{"compound": "pristine TiN(100)", "system": "C atom (bonded to H, 2 C and Ru; one of 5 alike) of intact adsorbed (benzene)(1,3-cyclohexadiene)ruthenium, coverage 0.86 per nm²", "method": "r²SCAN+rVV10", "remark": "partly dissociated, with a bond stretched by over 18%", "d(C–H) [Å]": 1.09, "lower end of the C–C bond-length range [Å]": 1.43, "d_max(C–C) [Å]": 1.51, "d(C–Ru) [Å]": 2.22, "height relative to the topmost heavy atom of the surface before adsorption [Å]": 3.2}